Simulation summary

Within r2SCAN+rVV10, Sc4BiSb2Te in P2/m is found to have an occupation n_5p per Te atom of 4.7 and a normalized first moment of the occupied Te 5p projected density of states about EF of -4.25 eV.
Within r²SCAN, TiWMoCr intermetallic in F-43m is found to have a Cr spin moment magnitude (with SOC) of 1.76 μB.
Within r2SCAN with spin–orbit coupling, UO2(NO3)2·6H2O in Cmc2_1 is found to have a spin-orbit-induced spin splitting in the valence band of 18 meV, a linear spin-splitting coefficient for holes of 0.08 eV Å and a conduction-band spin splitting of 0.00 meV.
Within r²SCAN, MgAlO(AsO4) in C2/c is found to have an average net Bader charge per Mg atom of 1.76 e, an average net Bader charge per Al atom of 2.61 e, an average net Bader charge per As atom of 2.85 e and an average net Bader charge per O atom of -1.44 e.
Within r2SCAN+U, Sr2CrO4 (strontium chromium oxide) in Pna2_1 is found to have an on-site magnetic moment m_Cr of 1.50 μB.
Within r2SCAN+rVV10, TlPHSe3 in C2/m is found to have an occupation n_6s per Tl atom of 2.0, a Tl 6s-band center vs. VBM (occupied states) of -4.27 eV, an occupation n_6p per Tl atom of 0.9, an occupation n_3p per P atom of 3.0, an occupation n_1s per H atom of 0.7 and a H 1s-band center vs. VBM (occupied states) of -5.57 eV.
Within r²SCAN, Sr3Zn4Ga2 intermetallic in C2/m is found to have a Sr 4d projected DOS at the Fermi level (states/eV per Sr atom) of 0.65, a Zn 3d projected DOS at the Fermi level (states/eV per Zn atom) of 0.009, a Ga 4s projected DOS at the Fermi level (states/eV per Ga atom) of 0.031 and a Ga 4p projected DOS at the Fermi level (states/eV per Ga atom) of 0.46.
Within r2SCAN+rVV10, TaWSe4 in P-6m2 is found to have a compression modulus of 49 GPa.
Within r2SCAN with spin–orbit coupling, C11H8Cl2N2OS in P-1 is found to have a spin-orbit-induced spin splitting in the valence band of 0.00 meV, a linear spin-splitting coefficient for holes of 0.00 eV Å, a conduction-band spin splitting of 0.00 meV and a k-linear conduction-band spin-splitting coefficient of 0.00 eV Å.
Within r2SCAN+rVV10, Cs2NbSBr5 in I4mm is found to have an occupation n_5p per Cs atom of 6.0, a Cs 5p-band center vs. VBM (occupied states) of -6.81 eV, an occupation n_4d per Nb atom of 3.7, an occupation n_3p per S atom of 4.4, a S 3p-band center vs. VBM (occupied states) of -1.57 eV and an occupation n_4p per Br atom of 5.4.
Within r²SCAN, AgCu2TeS in P2_1/m is found to have an occupation n_5p per Te atom of 4.6, a normalized first moment of the occupied Te 5p projected density of states about EF of -3.19 eV, an occupation n_3p per S atom of 4.9 and a normalized first moment of the occupied S 3p projected density of states about EF of -4.06 eV.
Mg5Zn4 intermetallic in C2/m was studied in r²SCAN, where its Zn 3d projected DOS at the Fermi level (states/eV per Zn atom) equals 0.005.